DFT results

first-order saddle point for water cleavage of the Sc-N bond of ScCl2(H2O)-NHSc(OH)2(H2O) (a cluster model of ScN) in the aqueous phase, 3 further explicit waters, in pure water, hydrolysis; at this point: Sc-N breaks and H transfer | ωB97M-V/SMD//B3LYP-D4 | WBI(Sc–N_leaving) 0.18 | intrinsic atomic orbital partial charge on the central scandium atom 1.17 e | IAO partial charge of the leaving nitrogen atom -0.95 e